Calculated properties

When CoFe2B2(101) (space group P4/mbm) (thickness t = 3.8 Å) is calculated with BEEF-vdW (remark: doubtful: it includes the strain energy of another functional's geometry), the surface energy γ is 2.91 J/m2.
We ran DFT-HSE06 on the (100) surface of TiMo (space group Pmmn) (4.4 Å film) and found that its DOS within ~0.2 eV of EF is 0.817 states/eV per atom.
When an isolated sheet of AlGaSeS (space group P-3m1) (1L nanosheet) is calculated with DFT (LDA) (remark: doubtful: it includes the strain energy of another functional's geometry), the enthalpy of formation is -0.67 eV per atom.
When hafnium substituting for vanadium (next to 3 Ge and 7 Si) in Mo2V2Ge3Si5 (space group Amm2) (1/6 substitution) is calculated with r²SCAN+rVV10, the energy of substitution is 0.44 eV.